First-principles data

F⁻-induced Si–Si bond scission in the silicon model cluster SiH(SiH<sub>3</sub>)<sub>2</sub>–SiH<sub>3</sub> in water, without additional explicit water molecules, etchant 1 mol L⁻¹, associative route by PBE0-D3(BJ)/SMD//B3LYP-D4 (remark: this method missed its lab check; rough, as its top isn't a saddle; with so few waters the barrier may be far off) => Gibbs free energy of activation ΔG‡ at 25 °C for the greatest climb from the reactants or any previously reached minimum 73.2 kJ/mol, log10(k<sub>Eyring</sub>/s⁻¹) per bond at 25 °C with 1 mol/L etchant 0.0
Mo<sub>2</sub>C in Pbcn, orthorhombic, vacancy-assisted lanthanum migration, Mo-site substitution plus Mo vacancy, a < c < b cell convention by PBEsol on r2SCAN geometries (remark: the same calculation in r2SCAN missed its lab check) => activation energy for diffusion with a frozen-in vacancy concentration 1.96 eV
gaseous Ta(vinyl)Cl4, name: tetrachloro(vinyl)tantalum by G0W0@ωB97X-D3(BJ)//ωB97X-D3(BJ) (remark: not checked against measurements) => BE of occupied level 7 (levels counted from the highest, degeneracies grouped) 13.2 eV, BE of occupied level 8 (levels counted from the highest, degeneracies grouped) 13.7 eV, BE of occupied level 9 (levels counted from the highest, degeneracies grouped) 13.7 eV, BE of occupied level 10 (levels counted from the highest, degeneracies grouped) 14.2 eV, BE of occupied level 11 (levels counted from the highest, degeneracies grouped) 14.5 eV, BE of occupied level 12 (levels counted from the highest, degeneracies grouped) 14.9 eV
aqueous [Ba(NH3)(H2O)8]²⁺, capped square antiprismatic, singlet by ωB97M-V/SMD//B3LYP-D4 with 12 explicit outer waters => net IAO charge on the outer-sphere waters 0.39 e
reaction Rh(Me-amd)(CO)2* → Rh(Me-amd)(CO)* + CO* on Rh(111) precovered with 10.2 H per nm², 1.57 nm² cell, Me-amd: N,N'-dimethylacetamidinate by rev-vdW-DF2 (remark: this method missed its lab check on clean surfaces' barriers) => E<sub>TS</sub> relative to the gas-phase reactant -3.15 eV, transition-state destabilization relative to the clean surface, both energies referenced to the gas (positive = less stable) 0.22 eV
α-Al2O3 in R-3c, La on Al's site next to Zn on Al's site, charge 0, spin 1/2, about C1 symmetry, nucleus: Al with 6 O at 1.80 to 1.98 Å, 1.97 Å from the atom with the most spin by r2SCAN on HSE06 geometries (remark: the sign means little, as η is near 1) => ²⁷Al quadrupolar coupling constant 4.01 MHz
substitutional Si on W sites at the (103)[010] symmetric tilt grain boundary of C11b-WSi<sub>2</sub>, antisite atoms at a planar density of 1 per 1.00 nm² by RPBE (remark: not checked against measurements) => E<sub>seg</sub> at the most stable segregation site, relative to a substitutional site in bulk WSi<sub>2</sub> (negative if bound) -1.38 eV
(001)-oriented polar orthorhombic Hf<sub>0.5</sub>Zr<sub>0.5</sub>O<sub>2</sub> (space group Pca2_1) between short-circuited titanium-terminated TiN(111) electrodes, 8 cation planes thick, ordered alloy, rock-salt TiN strained to fit the film, single domain, polarization counted from cubic fluorite, with Ge in place of all the outermost cations at its top interface, polarized toward the top interface by r2SCAN+rVV10 (remark: not checked against measurements; an interface reacted) => electric field in the film perpendicular to the interfaces (positive in the polarisation direction) 3.9 MV/cm
VSi<sub>2</sub> in P6<sub>2</sub>22, hexagonal, sulfur interstitial migration, S kicks out Si and takes its lattice site en route by r2SCAN meta-GGA (remark: not checked against measurements; an unconverged hop may be higher; reaching this path from the most stable site may cost more) => migration barrier for 3D diffusion without ZPE correction 0.91 eV, E<sub>m</sub> (3D diffusion, with ZPE) 0.91 eV
bare W(110), C atom (bonded to H, 2 C and Ru, and to W of the surface) of intact adsorbed (2,4-dimethylpentadienyl)(ethylcyclopentadienyl)ruthenium, coverage 0.88 per nm² by RPBE ΔSCF on r2SCAN+rVV10 geometries (remark: its lab check passed, but had no case like this; partly dissociated, with a bond stretched by over 18%) => binding energy of the C 1s photoemission line (zero at the Fermi level, calibrated using one measured line) 284.83 eV
clean Ge(100)-p(2×2) with buckled dimers, Sn atom (in C6H18N3Sn; bonded to 3 N, and to Ge of the surface) of the adsorbed product of the step Sn(NMe2)4 → Sn(NMe2)3* + NMe2*, 0.78 nm⁻² coverage by HSE06 ΔSCF on r2SCAN+rVV10 geometries (remark: its lab check passed, but had no case like this; its calibration, in a metal, may not carry over; the product may have lower forms; less sure, as electrons probably drifted into a level that the hole pulls down) => Sn 3d5/2 binding energy (referenced to the vacuum level of the adsorbate-free surface, calibrated to one measured line) 491.66 eV
perovskite BaZrO<sub>3</sub> with 2 N substituting for O and 1 O vacancy per 8 formula units, most stable of the arrangements considered, mechanically free, symmetry Pm, pseudocubic a, b, c from shortest to longest by PBEsol on r2SCAN+rVV10 geometries (remark: not checked against measurements) => average Born effective charge of O along the a axis -3.06 e, bb component of the Born effective charge tensor averaged over O sites -2.96 e, average dynamical effective charge of oxygen in the c direction -2.78 e, average Born effective charge of N along the a axis -2.15 e, bb component of the Born effective charge tensor averaged over N sites -3.74 e, average dynamical effective charge of nitrogen in the c direction -3.83 e
gaseous Zr(NMe2)2(OH), name: bis(dimethylamido)(hydroxo)zirconium by binary-encounter-Bethe (BEB) theory on G0W0 levels//ωB97X-D3(BJ) (remark: not checked against measurements) => electron-impact ionization rate constant (Maxwellian EEDF, T<sub>e</sub> = 2 eV) 2.3e-15 m³/s, electron-impact ionization rate constant (Maxwellian EEDF, T<sub>e</sub> = 3 eV) 1.1e-14 m³/s, electron-impact ionization rate constant (Maxwellian EEDF, T<sub>e</sub> = 5 eV) 4.8e-14 m³/s, electron-impact ionization rate constant (Maxwellian EEDF, T<sub>e</sub> = 10 eV) 2e-13 m³/s
amorphous SiO2 with one OH group to six Si (modelled as Si36O75H6), reaction Si-O + H2S → Si-SH + H-O of one molecule with one Si-O bond, at one 1.61 Å bond picked for a low product, with the attacked Si bonded to 4 O, and the leaving O to 2 Si at an angle of 141° to the bond by rev-vdW-DF2 on r2SCAN+rVV10 geometries (remark: the same calculation in r2SCAN+rVV10 missed its lab check on reaction energies; the glass is a bond-switching model) => overall reaction energy from the free gas molecule and guest-free glass to the product (negative if downhill) 0.04 eV
amorphous indium zinc oxide with an atomic In:Zn ratio of 5:1, O atom (bonded to 3 In and 1 Zn; 3.83 Å from the defect) at interstitial H (charge +1; as a hydroxyl; nearest metals In at 2.5 Å, In at 2.6 Å, In at 2.7 Å, In at 2.8 Å and In at 3.2 Å) by HSE06 on r2SCAN geometries (remark: such values missed their lab check; a learned potential made the glass) => ¹⁷O C_Q 2.99 MHz
ZrN in Fm-3m, cubic, random distribution of S on the N sublattice, 6% of N sites, equivalent to 2.9 per 100 total lattice sites by r2SCAN on PBEsol geometries => approximate relative contribution of zirconium to the PDOS at E<sub>F</sub> 83 %, approximate relative contribution of nitrogen to the PDOS at E<sub>F</sub> 16 %, approximate relative contribution of sulfur to the PDOS at E<sub>F</sub> 1 %